First-principles data

CoAsS4 in C2/m | HSE06 hybrid DFT | theoretical VBM–CBM gap: 0.70 eV